According to r2SCAN, Ba2ZnAu in P3m1, no. 156 has a density of 5.407 g/cm3, an average nearest-neighbor distance of 2.949 Å, a lattice parameter along the a axis of 4.565 Å, a unit-cell parameter c of 9.138 Å and an average distance from the Zn site to its 3 nearest neighbors of 2.714 Å.

At the PBEsol level, TaTi2Si3C6 in P3m1 (remark: doubtful: the average over energy may be far from the value at the Fermi level itself, and can even change the other way) shows a DOS within ~0.4 eV of EF of 0.266 states/eV per atom.